NiVSi (P63/mmc) by SevenNet-l3i5 (machine-learned potential) → lowest q = 0 optical phonon frequency ν_opt (minus sign if imaginary) 151.1 1/cm